Within DFT (PBEsol), Ti3Co [No. 71] is found to have a density of states within about 0.2 eV of the Fermi energy of 1.188 states/eV per atom, a ⟨vF⟩ of 2.431 10⁵ m/s, a Hill-averaged shear modulus GH of 56.01 GPa, an E_VRH of 148.7 GPa, a Poisson's ratio (Hill) of 0.328 and a vL (polycrystal) of 6.110 km/s.

Within DFT (PBEsol), Gd4O4SeS [No. 12] is found to have a density ρ of 7.813 g/cm³, a mean nearest-neighbour (NN) spacing of 2.413 angstrom, a cell length a of 14.97 angstrom, a lattice parameter b of 3.836 angstrom, a unit cell dimension c of 6.644 angstrom and a cell angle beta (conventional cell) of 116.3 degrees.